First-principles data

When the (100) surface of CeNi2Ge2 (space group I4/mmm) (4.1 Å film) is calculated with r2SCAN (remark: doubtful: it includes the strain energy of another functional's geometry), the specific surface energy is 1.48 J m⁻².
When the (100) face of In2AsSb (space group Pmn21) (slab thickness = 4.5 Å) is calculated with PBE, the specific surface energy is 0.31 J m⁻².
When the (10-10) face of alpha-BeO (slab thickness = 7.0 Å) is calculated with AM05 (remark: doubtful: it includes the strain energy of another functional's geometry), the specific surface energy is 1.98 J m⁻².
When the (010) face of Al4P2AsSb (space group Cm) (slab thickness = 8.1 Å) is calculated with PBE, the specific surface energy is 0.64 J m⁻².